DFT results

* LaN2OTa (space group Fmmm), initial space group C2/m: DFT-HSE06 energy of formation -2.09 eV/atom
* PtNiCu2Al6 (space group P3m1): DFT-HSE06 (remark: doubtful: it includes the strain energy of another functional's geometry) energy of formation -0.58 eV/atom
* ClCuO (space group Pna21): DFT-r2SCAN (remark: doubtful: it includes the strain energy of another functional's geometry) energy of formation -0.50 eV/atom
* Zr3Pd (space group Pm-3n): SevenNet-0 (machine-learned potential) energy of formation -0.30 eV/atom